DFT results

At the r²SCAN+rVV10 level, the reaction SnH2* → SnH* + H* (decomposition of an adsorbed fragment; the group's H moves to a surface Si atom that is two bonds from its site) bridging the two atoms of one dimer (Si and Si) on otherwise clean Si(001)-2×1 (2.36 nm² cell) (remark: the path was followed in a higher electronic state) shows an interatomic distance of the newly created H-Si bond in the reaction product of 1.49 Å. According to r²SCAN+rVV10, the reaction CH3O3S* + H2 → MeSO3H + H* at a full inhibitor layer of methanesulfonic acid (bound by MeSO3H + NH2* → CH3SO3* + NH3; 3.4 per nm²) on NH$_{2}$/NH-terminated amorphous Si$_{3}$N$_{4}$ (4.3 NH$_{2}$/nm², 4.3 NH/nm²) (1.16 nm² cell) (remark: its edge-sharing tetrahedra may be unusually reactive; one patch of a glass that a learned potential made; the slab has a lower form) has an interatomic distance across the newly formed H–Si bond in the relaxed product of 1.48 Å. According to r²SCAN+rVV10, the reaction GeH3* → GeH2* + H* (decomposition of an adsorbed fragment; the group's H moves to a surface Si atom that is three or more bonds from its site, and its Ge atom bonds to a surface Ge atom that is two bonds from its site) at the two atoms of one dimer (Si-GeH3 and Si-H) on otherwise clean Si(001)-2×1 with one Ge atom in the nearest like top site not bonded to the site (2.36 nm² cell) (remark: a bare dimer is flat rather than buckled in some state) has an interatomic distance of the newly created H-Si bond in the reaction product of 1.49 Å and a formed Ge-Ge bond length in the final state (FS) of 2.52 Å. According to r²SCAN+rVV10, the reaction GeH3* → GeH2* + H* (decomposition of an adsorbed fragment; the group's H moves to a surface Si atom that is three or more bonds from its site, and its Ge atom bonds to a surface Si atom that is bonded to its site) at the two atoms of one dimer (Si-GeH3 and Si-H) on otherwise clean Si(001)-2×1 with one C atom in the nearest like top site not bonded to the site (2.36 nm² cell) (remark: a bare dimer is flat rather than buckled in some state) has an interatomic distance of the newly created H-Si bond in the reaction product of 1.49 Å and an interatomic distance of the newly created Ge-Si bond in the reaction product of 2.38 Å.